First-principles data

compound  symmetry  system  observed  method  remark  result
CsK2LiGe3Si  Pnma  (010) surface  -  DFT (r2SCAN)  perhaps lowered by a distortion  surface formation energy 0.33 J/m²
BiO<sub>6</sub>SiV  Pc  -  -  r2SCAN+rVV10  -  energy relative to competing phases 49 meV/atom; E<sub>coh</sub> 5.68 eV per atom
(11-20)-oriented wurtzite MnO surface  -  -  -  DFT (r2SCAN)  -  surface formation energy 1.09 J/m²
CTh  Cm  -  CTh (Fm-3m): cohesive energy 1435 kJ/mol (heats of formation); CTh (NaCl type, Fm-3m): density 10.67 g/cm³ (X-ray density)  DFT (r2SCAN)  -  density ρ 10.54 g/cm^3; E<sub>coh</sub> 7.16 eV per atom; DOS(E<sub>F</sub>) 0.323 per eV per atom